DFT results

Crystal  Space group  Theory  Result
Ni3 Pt6 V1  P2_1/m, No. 11  DFT (r2SCAN)  electron occupation of the 3d subshell per vanadium atom 3.8; centroid of the occupied V 3d PDOS (EF = 0) -2.45 eV; electron occupation of the 3d subshell per nickel atom 8.7; centroid of the occupied Ni 3d PDOS (EF = 0) -2.12 eV; electron occupation of the 5d subshell per platinum atom 9.0; centroid of the occupied Pt 5d PDOS (EF = 0) -3.83 eV
Li1 O2  Pbca, No. 61  DFT (r2SCAN)  electron occupation of the 2p subshell per oxygen atom 4.3; normalized first moment of the occupied O 2p projected density of states about the VBM -4.65 eV
F6 Ge2 Zn1  C2/c, No. 15  DFT (r2SCAN)  electron occupation of the 2p subshell per fluorine atom 5.6; normalized first moment of the occupied F 2p projected density of states about the VBM -3.87 eV
In1 Ni1 Zn1 Zr1  F-43m, No. 216  DFT (r2SCAN)  electron occupation of the 5s subshell per indium atom 1.2; centroid of the occupied In 5s PDOS (EF = 0) -7.26 eV; electron occupation of the 5p subshell per indium atom 2.9; centroid of the occupied In 5p PDOS (EF = 0) -3.69 eV
Ba3 Hf1 O9 Sc2  P-3m1, No. 164  DFT (r2SCAN)  electron occupation of the 5p subshell per barium atom 5.9; centroid of the occupied Ba 5p PDOS (EF = 0) -10.42 eV; electron occupation of the 3d subshell per scandium atom 1.2; centroid of the occupied Sc 3d PDOS (EF = 0) -2.13 eV; electron occupation of the 5d subshell per hafnium atom 1.8; centroid of the occupied Hf 5d PDOS (EF = 0) -2.57 eV
Ca2 Ga6 Mg1  P-3m1, No. 164  DFT (r2SCAN)  electron occupation of the 4s subshell per gallium atom 1.2; centroid of the occupied Ga 4s PDOS (EF = 0) -5.93 eV; electron occupation of the 4p subshell per gallium atom 2.4; centroid of the occupied Ga 4p PDOS (EF = 0) -2.97 eV
C17H14AgClN2O5  P2_1/m, No. 11  r2SCAN+rVV10  electron occupation of the 2p subshell per nitrogen atom 3.6; normalized first moment of the occupied N 2p projected density of states about the VBM -5.23 eV; electron occupation of the 1s subshell per hydrogen atom 0.7; normalized first moment of the occupied H 1s projected density of states about the VBM -5.81 eV; electron occupation of the 3p subshell per chlorine atom 1.4; normalized first moment of the occupied Cl 3p projected density of states about the VBM -8.40 eV
Ir1 Pd1 Rh1 Ta1  Pmmm, No. 47  DFT (r2SCAN)  electron occupation of the 5d subshell per tantalum atom 3.7; centroid of the occupied Ta 5d PDOS (EF = 0) -3.67 eV; electron occupation of the 4d subshell per rhodium atom 8.3; centroid of the occupied Rh 4d PDOS (EF = 0) -3.04 eV; electron occupation of the 5d subshell per iridium atom 7.9; centroid of the occupied Ir 5d PDOS (EF = 0) -3.31 eV